compound & space group & system & method & result \\
\hline
La4GeSb & P21/m & - & DFT (LDA) & electronic density of states near the Fermi level (within about 0.4 eV) 1.104 states/eV per atom \\
A15 Cr$_{3}$Pt & - & Sn at the Pt position, 1 in 8 & MACE-MPA-0 (machine-learned potential) & substitution energy E$_{sub}$ 1.32 eV \\
Ga$_{5}$IrZr & P4/mmm & Li at the Ga position (12-fold site), 1 in 20 & DFT (LDA) & electronic density of states near the Fermi level (within about 0.4 eV) 0.350 states/eV per atom \\
In2Al5As4Sb3 & Cm & neutral As vacancy (site 4 of 4), 42-atom cell & DFT (r2SCAN) & average nearest-neighbor outward relaxation at the defect site -0.284 angstrom; largest displacement of a host atom 0.889 angstrom \\
CSe$_{2}$TaV & P3m1 & sheet, 1 layer & r2SCAN+D3(BJ) & E$_{f}$ -0.77 eV/atom \\
Na6Np2O7N & Cm & middle pair & DFT (r2SCAN) & total spin moment per cell 6 Bohr magnetons; maximum spin magnetic moment on a single atom 2.276 Bohr magnetons \\
CdI$_{2}$O$_{2}$Pb$_{2}$ & C2/m & sheet, 2 layers & hybrid DFT (HSE06) & ionization energy 6.12 eV \\
(010) Sn$_{5}$SrTe$_{6}$ surface & C2/m & 13.5 Å film & DFT (r2SCAN) & CBM depth below vacuum 4.22 eV \\